compound	space group	case	theory	remark	result
TlTb5Te4	I4/m	interstitial Cl	r2SCAN+rVV10	4f moments left out	interstitial chlorine binding energy 0.46 eV; relaxation volume of one Cl interstitial 28.1 Å3; difference in total cell magnetic moment (with minus without one interstitial Cl atom) 0.00 Bohr magnetons
rhombohedral ScBiTe3	R3m, no. 160	-	r2SCAN	-	cell volume per atom 33.4 Å3/atom
monoclinic ThK2Te3(021) slab	C2/m, no. 12	-	r2SCAN	-	γ_surf 0.35 J m⁻²
Sc36GaGe18N18	P-6m2	no spin	r2SCAN	-	ΔHf -1.41 eV atom⁻¹
Ba16Sn7GeS32	P1	-	DD-r2SCANH with spin-orbit coupling	-	calculated electronic band gap 3.68 eV
orthorhombic VMgLiO4	Cmcm, no. 63	-	r2SCAN	-	theoretical density 3.24 g cm⁻³; energy above the convex hull of competing phases -5 meV atom⁻¹; crystal binding energy relative to isolated atoms 5.50 eV atom⁻¹
monoclinic CuBiTe	C2/m, no. 12	-	r2SCAN+rVV10	-	cell volume per atom 28.9 Å3/atom
Bi	C2/m	-	r2SCAN+rVV10	-	net spin moment 0.00 Bohr magnetons per atom
monoclinic YTlP2Se6	P2_1, no. 4	-	r2SCAN	-	net spin moment 0.00 Bohr magnetons per atom
Ca5Sn2Bi	I4/mcm	-	r2SCAN+rVV10	-	shear modulus of elasticity 28 GPa; Young's modulus E 68 GPa
monoclinic Bi4As3S	Pm, no. 6	-	r2SCAN+rVV10	-	theoretical density 8.40 g cm⁻³; energy above the convex hull of competing phases 72 meV atom⁻¹; crystal binding energy relative to isolated atoms 2.85 eV atom⁻¹; density of states at the Fermi level 0.43 per eV per atom
monoclinic MoIrO6	P2_1/c, no. 14	-	r2SCAN	-	net spin moment 0.00 Bohr magnetons per atom
CdWN2	P63mc	-	r2SCAN+rVV10	-	net spin moment 0.00 Bohr magnetons per atom
orthorhombic SrGeSe2(112) slab	Pmc2_1, no. 26	-	r2SCAN	-	γ_surf 0.45 J m⁻²
monoclinic SnMg2GeN4	Pc, no. 7	-	HSE06	-	net spin moment 0.00 Bohr magnetons per atom
OsSbTe	P21/c	-	r2SCANh	-	net spin moment 0.00 Bohr magnetons per atom